## interstitial H near the interface of SiO2 on Si0.5Ge0.5(001) strained to Si, z = 1.1 Å into a-SiO2 (z = 0 at interface 2), nearest bonded atoms 2 Si at q = +1 and 1 Si at q = -1
hybrid DFT (HSE06) results
remark: one site in one model; shallow levels aren't counted; its rebonding leaves an atom further out short of a bond; its depth differs with its charge
charge state with minimum formation energy at the Si0.5Ge0.5 VBM: 1 e
stable defect charge state at EF = EC of Si0.5Ge0.5: -1 e